First-principles data

## orthorhombic calcium zirconium trioxide, rhodium substituting for calcium (Rh_{Ca}), on 1 of 8 sublattice sites
HSE06 results
remark: doubtful
calculated maximum gap around the Fermi energy: 2.969 eV

## Y2I3 (C2/m), neutral Y vacancy (9-fold site), 30-atom cell
HSEsol results
calculated maximum gap around the Fermi energy: 0.356 eV
calculated electronic gap between occupied and empty levels: 0.247 eV
M_tot per cell: 3 μB
highest spin magnetic moment among all atomic sites: 0.570 μB

## zinc monoxide (ZnO) (F4̄3m, no. 216)
r2SCAN results
calculated maximum gap around the Fermi energy: 1.129 eV
calculated electronic gap between occupied and empty levels: 1.129 eV
experimental value: band gap 3.27 eV (zinc blende)

## rhombohedral AlBiO₃ (R3c, no. 161)
mBJ results
calculated maximum gap around the Fermi energy: 3.979 eV
calculated electronic gap between occupied and empty levels: 3.979 eV

## Al₅N₃O₃ (Pmm2, no. 25)
DD-r2SCANH results
calculated maximum gap around the Fermi energy: 6.662 eV
calculated electronic gap between occupied and empty levels: 6.662 eV

## barium aluminum tin hydride (BaAlSnH) (P3m1, no. 156), neutral barium monovacancy (V_{Ba}), supercell of 36 atoms
HSE06 results
remark: doubtful: the moment doesn't fit the electron count, so bands are partly filled on this k-mesh
calculated maximum gap around the Fermi energy: 0.848 eV
calculated electronic gap between occupied and empty levels: 0.000 eV
M_tot per cell: 1.5 μB
highest spin magnetic moment among all atomic sites: 0.166 μB

## ordered Cd₀.₆Zn₀.₄S₀.₆Se₀.₄ (Imm2, no. 44), neutral interstitial lithium atom (Liᵢ), supercell of 30 atoms
LDA results
calculated maximum gap around the Fermi energy: 0.753 eV
calculated electronic gap between occupied and empty levels: 0.000 eV

## Ag2Al2STe3 (C2)
LDA results
calculated maximum gap around the Fermi energy: 0.995 eV
calculated electronic gap between occupied and empty levels: 0.995 eV

## magnesium manganese nitride (Mg₃MnN₃) (P3̄, no. 147), neutral interstitial magnesium (Mgᵢ), supercell of 42 atoms
HSE06 results
calculated maximum gap around the Fermi energy: 0.652 eV
calculated electronic gap between occupied and empty levels: 0.181 eV
M_tot per cell: 0.000 μB
highest spin magnetic moment among all atomic sites: 2.277 μB

## CrYO₄F (C2/m, no. 12), neutral chromium monovacancy (V_{Cr}), supercell of 28 atoms
HSE06 results
calculated maximum gap around the Fermi energy: 1.609 eV
calculated electronic gap between occupied and empty levels: 1.400 eV

## In4Ga3P6As (Imm2), Sb substituting for P (site 6 of 6), 1 in 12
HSE06 results
calculated maximum gap around the Fermi energy: 1.214 eV
calculated electronic gap between occupied and empty levels: 1.214 eV

## Fe2ZrO5 (Cmcm), neutral O vacancy (next to 3 Fe and 1 Zr), 48-atom cell
HSE06 results
remark: doubtful
calculated maximum gap around the Fermi energy: 1.113 eV